At the GGA-PBE level, substitutional niobium on the titanium site (Nb<sub>Ti</sub>) in ZrTi<sub>2</sub>N<sub>3</sub> (space group P-3m1) (1 of 8 replaced) shows an energy of substitution of 1.3 eV.

According to GGA-PBE, substitutional indium on the germanium site (In<sub>Ge</sub>) (site 2 of 6) in Ge<sub>3</sub>Si (space group P3m1) (1 of 24 replaced) has an energy of substitution of 0.8 eV.

According to GGA-PBE, Ti substituting for Hf in HfZrCN (space group P4/mmm) (1 in 8) has an energy of substitution of 0.6 eV.

At the PBE+rVV10L level, Co substituting for Si (site 6 of 8) in SnSi2 (space group P3m1) (1 in 32) (remark: doubtful: it includes the strain energy of another functional's geometry) shows an energy of substitution of 1.0 eV.

At the GGA-PBEsol level, substitutional hafnium on the tin site (Hf<sub>Sn</sub>) in Heusler LiAg<sub>2</sub>Sn (space group Fm-3m) (1 of 8 replaced) shows an energy of substitution of 1.7 eV.

At the PET-OMat-S (machine-learned potential) level, substitutional aluminum on the silicon site (Al<sub>Si</sub>) (14-fold site) in ZrTiGe<sub>2</sub>Si<sub>2</sub> (space group C2) (1 of 12 replaced) shows an energy of substitution of 0.2 eV.

At the PET-OMat-S (machine-learned potential) level, Si substituting for P in Ca2SnPCl3 (space group P4/mmm) (1 in 4) shows an energy of substitution of 1.6 eV.

At the GGA-PBEsol level, substitutional chlorine on the oxygen site (Cl<sub>O</sub>) (4-fold site) in Na<sub>2</sub>Zn<sub>2</sub>O<sub>3</sub> (space group P4<sub>3</sub>2<sub>1</sub>2) (1 of 12 replaced) shows an energy of substitution of 2.0 eV.